DFT results

Formula & Symmetry & Functional & Remark & Result \\
\hline
tetragonal silver copper gold phosphide Ag$_4$CuAu$_3$P$_4$ & I$\bar{4}$2m & hybrid DFT (HSE06) & - & near-Fermi-level density of states (DOS, window half-width ≈ 0.4 eV) 0.296 states/eV per atom \\
Nb4Rh4SbAs3 & P-43m & DFT (r2SCAN) & doubtful: two programs disagree under PBEsol & near-Fermi-level density of states (DOS, window half-width ≈ 0.4 eV) 0.915 states/eV per atom \\
Sr2Au & P-3m1 & DFT (r2SCAN) & - & near-Fermi-level density of states (DOS, window half-width ≈ 0.4 eV) 0.717 states/eV per atom; highest phonon frequency at q = 0 for the cell used in the calculation 112.4 cm⁻¹ \\
TaVSi2SbP & P4mm & DFT (PBEsol) & - & near-Fermi-level density of states (DOS, window half-width ≈ 0.4 eV) 0.304 states/eV per atom; highest phonon frequency at q = 0 for the cell used in the calculation 500.6 cm⁻¹; mixing energy relative to TaVSi$_2$Sb$_2$ and TaVSi$_2$P$_2$ in the P4mm structure 96.38 meV atom⁻¹ \\
orthorhombic intermetallic AgAu$_2$Cu$_5$ & Cmmm & DFT (PBEsol) & - & near-Fermi-level density of states (DOS, window half-width ≈ 0.4 eV) 0.277 states/eV per atom; isotropic shear modulus μ (Hill approximation) 48.16 GPa; VRH Young's modulus 131.5 GPa; highest phonon frequency at q = 0 for the cell used in the calculation 219.7 cm⁻¹; mixing energy relative to Au$_3$Cu$_5$ and Ag$_3$Cu$_5$ in the Cmmm structure -16.46 meV atom⁻¹; Hill-averaged Poisson ratio 0.365 \\
rhombohedral intermetallic Mg$_2$CoCu$_3$ & R$\bar{3}$m & hybrid DFT (HSE06) & - & near-Fermi-level density of states (DOS, window half-width ≈ 0.4 eV) 0.459 states/eV per atom; highest phonon frequency at q = 0 for the cell used in the calculation 309.4 cm⁻¹ \\
triclinic Ni$_3$Ru$_3$MoNb$_2$W$_3$ & P$\bar{1}$ & r2SCAN+rVV10 & doubtful: the average over energy may be far from the value at the Fermi level itself, and can even change the other way & near-Fermi-level density of states (DOS, window half-width ≈ 0.4 eV) 0.642 states/eV per atom \\
ZrNbSi2O7 & C2 & DFT (LDA) & doubtful: a missing or small moment may come from starting with too little spin, or none & near-Fermi-level density of states (DOS, window half-width ≈ 0.4 eV) 0.307 states/eV per atom \\
tetragonal hafnium tantalum tungsten silicide Hf$_4$TaW$_3$Si$_4$ & I$\bar{4}$2m & DFT (PBEsol) & - & near-Fermi-level density of states (DOS, window half-width ≈ 0.4 eV) 0.487 states/eV per atom \\
triclinic Hf2SSe4SnTe & P1, no. 1 & mTASK & - & near-Fermi-level density of states (DOS, window half-width ≈ 0.4 eV) 0.162 states/eV per atom \\
monoclinic intermetallic Mg$_2$CuAgAl$_2$ & C2/m & r2SCAN+rVV10 & - & near-Fermi-level density of states (DOS, window half-width ≈ 0.4 eV) 0.240 states/eV per atom; mixing energy relative to MgCuAl and MgAgAl in the Imma structure 9.337 meV atom⁻¹ \\
hexagonal niobium gallium carbide Nb$_3$GaC$_2$ & P6$_3$/mmc & DFT (PBEsol) & - & near-Fermi-level density of states (DOS, window half-width ≈ 0.4 eV) 0.303 states/eV per atom; isotropic shear modulus μ (Hill approximation) 143.3 GPa; VRH Young's modulus 353.6 GPa; elastic tensor component C$_{11}$ 415.0 GPa; elastic tensor component C$_{12}$ 116.8 GPa; elastic tensor component C$_{13}$ 143.5 GPa \\